Computed values

cubic Na₃LiBr₄ (space group Pm3̄m, No. 221) by r2SCANh (remark: doubtful: it includes the strain energy of another functional's geometry) → ΔE_mix vs. Fm3̄m NaBr and Fm3̄m LiBr 17.48 meV per atom
NaLi3Br4 (space group Pm-3m) by SCAN (remark: doubtful: it includes the strain energy of another functional's geometry) → ΔE_mix vs. Fm3̄m NaBr and Fm3̄m LiBr 19.02 meV per atom